wurtzite GaN [P63mc], B on Ga's site next to interstitial N, charge +2, spin 1/2, about Cs symmetry, nucleus: N with 1 B at 1.47 Å and 3 Ga at 1.98 to 2.12 Å, 2.41 Å from the atom with the most spin | r2SCAN on HSE06 geometries | C_Q(¹⁴N) -1.17 MHz | atomic spin population (Voronoi partitioning) 0.026 electrons
monoclinic HfO₂(001) ALD starting surface with 7.6 bridging hydroxyls (OH) per nm², reaction O-Hf(NEtMe)3* + H2O → O-Hf(NEtMe)2(OH)* + HNEtMe (co-reactant's ligand exchange; following O-H* + Hf(NEtMe)4 → O-Hf(NEtMe)3* + HNEtMe; the grafted Hf is bonded to two O and one OH of the surface), slab model with a 1.06 nm² lateral cell | transition-state theory on rev-vdW-DF2//r2SCAN+rVV10 (remark: r2SCAN+rVV10 missed its lab check on barriers; a higher saddle may lie on the way; the barrier may be largely the molecule's release from another site) | log10 of the gas-surface reaction rate in s⁻¹ per free site at a reactant gas pressure of 1 Torr and 100 °C 1.0 | log10 of the gas-surface reaction rate in s⁻¹ per free site at a reactant gas pressure of 1 Torr and 200 °C 1.2 | log10 of the gas-surface reaction rate in s⁻¹ per free site at a reactant gas pressure of 1 Torr and 300 °C 1.3 | log10 of the gas-surface reaction rate in s⁻¹ per free site at a reactant gas pressure of 1 Torr and 400 °C 1.4 | log10 k (s⁻¹) for barrier crossing from the adsorbed state, 100 °C 1.5 | log10 k (s⁻¹) for barrier crossing from the adsorbed state, 200 °C 3.9
aqueous cleavage of the Si-H bond of Si(SiH3)(CH3)(OH)-H (a cluster model of silicon with carbon) by HF2⁻, 3 additional explicit water molecules, 1 M etchant, associative mechanism | ωB97M-V/C-PCM//B3LYP-D4 (remark: this method missed its lab check) | Gibbs free energy of the reactant complex relative to the separated reactants at 25 °C 23.3 kJ/mol | ΔG_TS1 vs. isolated reactants (Si–F bond making plus 2 H transfers, T = 25 °C) 60.8 kJ/mol | Gibbs energy of the addition intermediate at 25 °C measured from the isolated reactants 39.1 kJ/mol | Gibbs free energy ΔG at 25 °C of the second transition state, in which the Si–H bond breaks and hydrogen is transferred, referenced to infinitely separated reactants 64.9 kJ/mol | relative free energy of the product complex (PC) at 25 °C, with the sum of the isolated reactants set to zero -70.1 kJ/mol
TiSi [Pnma], free-standing 0.18 nm thick (010) film, 1 ML, T = 300 K, I ∥ [001] | DFT-r2SCAN (remark: not checked against measurements; partly reconstructed from the ideal cut; magnetic here, unlike the bulk, perhaps spuriously; functionals differ widely on its moments) | Sharvin conductance per unit width with E_F shifted by -0.2 eV 1.04 G₀/nm | Sharvin conductance per unit width with E_F shifted by -0.1 eV 0.510 G₀/nm | Sharvin conductance per unit width with E_F shifted by +0.1 eV 0.783 G₀/nm | Sharvin conductance per unit width with E_F shifted by +0.2 eV 1.41 G₀/nm